Computed values

## aqueous Ta–O hydrolysis (cluster: TaO(OH)2-OTaO(OH)2, model for: Ta2O5, reagent: H2O, assisting species: NH3), 3 further explicit waters, etchant at 1 mol/L, hydrolysis
ωB97M-V/SMD//B3LYP-D4 results
remark: this method missed its lab check; no saddle was found, so a constrained structure stands in for it; includes the metal's uptake of water; the metal may hold too few waters; forms with a further bridge, which can be much lower, were left out
transition-state electronic energy for Ta–O bond cleavage relative to separated reactants: -134.8 kJ mol⁻¹